Simulation summary

Compound, Method, Remark, Result
"a-Sn–Zn–Ga–O (24.1 at.% Sn, 9.3 at.% Zn, 3.7 at.% Ga and 63 at.% O)", r2SCAN+rVV10, a learned potential made the glass; this method failed its lab check; its conductivities tend to be low, Allen-Feldman thermal conductivity at 600 K 0.943 W/m-K
amorphous As45In15Se40, r2SCAN+rVV10, a learned potential made the glass; this method failed its lab check; its conductivities tend to be low, Allen-Feldman thermal conductivity at 100 K 0.147 W/m-K; Allen-Feldman thermal conductivity at 150 K 0.157 W/m-K; Allen-Feldman thermal conductivity at 200 K 0.161 W/m-K; Allen-Feldman thermal conductivity at 250 K 0.163 W/m-K; Allen-Feldman thermal conductivity at 400 K 0.165 W/m-K; Allen-Feldman thermal conductivity at 500 K 0.166 W/m-K
a-AgAsS (atomic ratio Ag:As:S = 11:31:58), r2SCAN+rVV10, a learned potential made the glass; this method failed its lab check; its conductivities tend to be low, Allen-Feldman thermal conductivity at 100 K 0.167 W/m-K; Allen-Feldman thermal conductivity at 150 K 0.184 W/m-K; Allen-Feldman thermal conductivity at 200 K 0.192 W/m-K; Allen-Feldman thermal conductivity at 250 K 0.196 W/m-K; Allen-Feldman thermal conductivity at 400 K 0.202 W/m-K; Allen-Feldman thermal conductivity at 500 K 0.203 W/m-K
"a-Hf–Si–La–Ti–O (17.7 at.% Hf, 9.6 at.% Si, 4.8 at.% La, 2 at.% Ti and 65.9 at.% O)", r2SCAN+rVV10, a learned potential made the glass; this method failed its lab check; its conductivities tend to be low, Allen-Feldman thermal conductivity at 100 K 0.344 W/m-K; Allen-Feldman thermal conductivity at 150 K 0.470 W/m-K; Allen-Feldman thermal conductivity at 200 K 0.565 W/m-K; Allen-Feldman thermal conductivity at 250 K 0.634 W/m-K; Allen-Feldman thermal conductivity at 400 K 0.751 W/m-K; Allen-Feldman thermal conductivity at 500 K 0.789 W/m-K
"a-Zn–In–Si–O (30.1 at.% Zn, 13.2 at.% In, 2.3 at.% Si and 54.4 at.% O)", r2SCAN+rVV10, a learned potential made the glass; this method failed its lab check; its conductivities tend to be low, Allen-Feldman thermal conductivity at 600 K 0.809 W/m-K
amorphous Ge44Si23Te20Se13, r2SCAN+rVV10, a learned potential made the glass; this method failed its lab check; its conductivities tend to be low, Allen-Feldman thermal conductivity at 100 K 0.185 W/m-K; Allen-Feldman thermal conductivity at 150 K 0.200 W/m-K; Allen-Feldman thermal conductivity at 200 K 0.206 W/m-K; Allen-Feldman thermal conductivity at 250 K 0.210 W/m-K; Allen-Feldman thermal conductivity at 400 K 0.214 W/m-K; Allen-Feldman thermal conductivity at 500 K 0.215 W/m-K
amorphous Zr90Ge5Te5 oxide, r2SCAN+rVV10, a learned potential made the glass; this method failed its lab check; its conductivities tend to be low, Allen-Feldman thermal conductivity at 600 K 1.17 W/m-K
amorphous As11Ge5Se84, r2SCAN+rVV10, a learned potential made the glass; this method failed its lab check; its conductivities tend to be low, Allen-Feldman thermal conductivity at 100 K 0.127 W/m-K; Allen-Feldman thermal conductivity at 150 K 0.133 W/m-K; Allen-Feldman thermal conductivity at 200 K 0.136 W/m-K; Allen-Feldman thermal conductivity at 250 K 0.137 W/m-K; Allen-Feldman thermal conductivity at 400 K 0.138 W/m-K; Allen-Feldman thermal conductivity at 500 K 0.139 W/m-K
a-GeTeSe (atomic ratio Ge:Te:Se = 24:26:50), r2SCAN+rVV10, a learned potential made the glass; this method failed its lab check; its conductivities tend to be low, Allen-Feldman thermal conductivity at 100 K 0.115 W/m-K; Allen-Feldman thermal conductivity at 150 K 0.121 W/m-K; Allen-Feldman thermal conductivity at 200 K 0.124 W/m-K; Allen-Feldman thermal conductivity at 250 K 0.125 W/m-K; Allen-Feldman thermal conductivity at 400 K 0.127 W/m-K; Allen-Feldman thermal conductivity at 500 K 0.127 W/m-K
a-GaGeSe (atomic ratio Ga:Ge:Se = 24:34:42), r2SCAN+rVV10, a learned potential made the glass; this method failed its lab check; its conductivities tend to be low, Allen-Feldman thermal conductivity at 100 K 0.219 W/m-K; Allen-Feldman thermal conductivity at 150 K 0.241 W/m-K; Allen-Feldman thermal conductivity at 200 K 0.250 W/m-K; Allen-Feldman thermal conductivity at 250 K 0.255 W/m-K; Allen-Feldman thermal conductivity at 400 K 0.261 W/m-K; Allen-Feldman thermal conductivity at 500 K 0.262 W/m-K
"a-Zr–Bi–Ti–Hf–O (20 at.% Zr, 6.5 at.% Bi, 5.5 at.% Ti, 2.4 at.% Hf and 65.6 at.% O)", r2SCAN+rVV10, a learned potential made the glass; this method failed its lab check; its conductivities tend to be low, Allen-Feldman thermal conductivity at 600 K 1.01 W/m-K
"a-Zn–In–O (26.2 at.% Zn, 19 at.% In and 54.8 at.% O)", r2SCAN+rVV10, a learned potential made the glass; this method failed its lab check; its conductivities tend to be low, Allen-Feldman thermal conductivity at 100 K 0.478 W/m-K; Allen-Feldman thermal conductivity at 150 K 0.613 W/m-K; Allen-Feldman thermal conductivity at 200 K 0.704 W/m-K; Allen-Feldman thermal conductivity at 250 K 0.765 W/m-K; Allen-Feldman thermal conductivity at 400 K 0.854 W/m-K; Allen-Feldman thermal conductivity at 500 K 0.880 W/m-K